The reaction Mn(PEt3)2* + 2 Cl* → Mn vacancy + MnCl2(PEt3)2(g) at a top Mn atom (originally bonded to 5 Cl) on MnCl₂ (10-14) (surface area of 1.58 nm² per cell) was studied in HSE06-D3(BJ)//r2SCAN+rVV10 (remark: not checked against measurements; a state may be metastable), where its E_des(etch product) equals 2.58 eV.